crystal	space group	theory	result	experiment
TiMn3RuP4	P-1	r2SCAN+rVV10	maximum magnetic moment on an individual atom 2.56 μ_B; saturation magnetic polarisation Js 0.00 T; magnitude of the spin polarization at the Fermi level 0.00 %; magnetic energy difference ΔE = E_other − EFM (lowest-energy other order) -41 meV per magnetic atom	-
tenorite (CuO)	-	r2SCAN+U	maximum magnetic moment on an individual atom 0.64 μ_B; saturation magnetic polarisation Js 0.00 T	ordered moment 0.65 μB (for Cu)